First-principles data

HfTi2In in P4/mmm, Zn(In), 1 in 8 / r2SCAN+rVV10 / D(E) averaged from about 0.4 eV below to about 0.4 eV above E_F: 1.068 states/eV per atom
Hf2Fe3Sn in P6_3/mmc, (10-10) surface, 4.4 Å film / DFT-r2SCAN / total magnetic moment per atom: 0.78 μ_B/atom
Sr3Pd4Bi2Sb2 in P-3m1, In(Bi), 1 in 8 / DFT-HSE06 / energy of substitution: -0.39 eV
Ni3CuAl2 in Cmmm, (100) surface, 5.2 Å film / DFT-PBEsol / D(E) averaged from about 0.2 eV below to about 0.2 eV above E_F: 0.736 states/eV per atom
tricopper silicide in C2/m / HSE03 / D(E) averaged from about 0.4 eV below to about 0.4 eV above E_F: 0.252 states/eV per atom
HgC4N2H4Br2 in C2/m, (100) surface, 6.0 Å film / DFT-r2SCAN / valence band maximum below the vacuum level: 5.98 eV
Pt3TeS5, neutral Pt vacancy (next to 5 S and 1 Te) in a sheet, 27-atom cell / DFT-HSE06 / vertical height h between the lowest and highest atoms: 2.959 Å / mean outward NN displacement Δr around the defect: -0.285 Å / largest displacement of a host atom: 2.205 Å
Nb2Ru in I4/mmm, (001) surface, 14.4 Å film / DFT-PBEsol / D(E) averaged from about 0.2 eV below to about 0.2 eV above E_F: 1.409 states/eV per atom